Computed values

Compound  Space group  Case  Theory  Remark  Result
Cs3Rb2CuSb2  R-3m  (11-20) slab, film 12.5 angstroms in thickness  r²SCAN  -  electron affinity χ 1.5 eV
CrB-type ScSi  -  Ir replacing Si, substitution level 1/14  AM05  doubtful: it includes the strain energy of another functional's geometry  substitution energy 0.6 eV
K2MnH6  Fm-3m  Bi replacing Mn, substitution level 1/4  PBEsol+SOC  doubtful: the run may have ended in a false, metastable or unconverged electronic or spin state  total magnetic moment per cell 9.909 μB
Ag2N2C2SO  Pm  -  rev-vdW-DF2  -  cell volume per atom 17 Å³ per atom